First-principles data

1. diffusion of the interstitial H along the Σ5 (310)[001] symmetric tilt grain boundary in L12 Al3Sc: RPBE (remark: not checked against measurements) segregation energy relative to the same defect in bulk Al3Sc (negative = favourable) -0.67 eV
2. diffusion of the pair of substitutional Si and a vacancy on Al sites along the coincidence interface of Al3Sc(111) with O-terminated α-quartz SiO2(0001), matched at 3:4 surface cells, rotated by 30°, SiO2 strained by 1.7% and 1.7%: PBEsol (remark: the same calculation in r2SCAN missed its lab check; an idealized interface; a lower structure may exist) segregation energy relative to the same defect in bulk Al3Sc (negative = favourable) -1.81 eV
3. diffusion of the Sc self-interstitial along the coincidence interface of Al3Sc(111) with N-terminated wurtzite AlN(000-1), matched at 4:13 surface cells, rotated by 13.9°, AlN strained by 3.2% and 3.2%: PBEsol (remark: the same calculation in r2SCAN missed its lab check; an idealized interface; the defect's lowest form includes an antisite, and might come apart) segregation energy relative to the same defect in bulk Al3Sc (negative = favourable) -4.22 eV